orthorhombic tantalum cobalt silicide TaCoSi (Pnma), Al_Si defect, 1 in 8 by r²SCAN => substitutional energy 1.4 eV
cubic Ag (Im-3m) by HSE06 => mean density of states in a window of roughly ±0.4 eV centred on EF 0.240 states/eV per atom
Zn4Al, (10-11) film, about 10 Å thick ({733} on the underlying cubic axes), with Cd for the outermost Zn by HSE06 => vacuum work function 4.2 eV
MgZr2Sn (I4/mmm), (100) surface, 4.3 Å film by r2SCAN+D3(BJ)-ATM+SOC => E_surf 1.5 J m⁻²
tetragonal TiVZn4 intermetallic (P4/mmm), (110)-oriented surface, 9.6 Å film by WC (remark: doubtful: it includes the strain energy of another functional's geometry) => E_surf 2.1 J m⁻²
La2Pd6Al intermetallic, (10-10) surface slab, about 10 Å thick (on the ordered crystal's own axes) by mBEEF => mean density of states in a window of roughly ±0.2 eV centred on EF 0.418 states/eV per atom
triclinic Cd7SnS2Se6 (P1), Vac_S× defect (next to 4 Cd and 2 Sn), 32-atom cell by r²SCAN => avg. 1NN radial relaxation around the defect (+ outward, − inward) 0.061 Å, largest host-atom relaxation distance 0.314 Å
hexagonal Zr3Rh2PdAl3 intermetallic (P-62m), (10-10)-oriented surface, 18.5 Å film by rev-vdW-DF2 (remark: doubtful: it includes the strain energy of another functional's geometry) => E_surf 2.2 J m⁻²
Rb2ZrBr6 (Fm-3m), (111) surface, 18.4 Å film by LDA => IP 6.5 eV
orthorhombic NbMo3 intermetallic (Immm) by r2SCAN+SOC => mean density of states in a window of roughly ±0.4 eV centred on EF 0.497 states/eV per atom
cubic diamond (C), Ni_C defect, 1 in 54 by GGA-PBEsol (remark: doubtful: the moment doesn't fit the electron count, so bands are partly filled on this k-mesh) => power reflection coefficient at 589 nm 14.56 %, refractive index at 589 nm 2.234, optical extinction coefficient at a wavelength of 589 nm 0.011, refractive index at 193 nm 2.903, optical extinction coefficient at a wavelength of 193 nm 0.405
Cd3ZnS2Se2 (Amm2), (010) surface, 15.8 Å film by GGA-PBEsol => avg. NN distance rNN 2.465 Å, film thickness measured between the outermost atomic centers 15.48 Å, minimum nearest-neighbour distance 2.404 Å
tetragonal KMg4Bi3 intermetallic (P4/mmm), Mg_i× defect, 32-atom cell by r²SCAN => largest host-atom relaxation distance 0.092 Å
ScVO4 (C2/c), Ti substituting for Sc, 1 in 4 by GGA-PBEsol => total spin moment per cell 0.954 μ_B, maximum atom-resolved spin moment 0.499 μ_B
ScNbO4 (C2/c) by LDA (remark: doubtful: it includes the strain energy of another functional's geometry) => formation energy -3.4 eV/atom
La2Sb4O8BrCl (I4/mmm) by r²SCAN => me* 0.29 m_0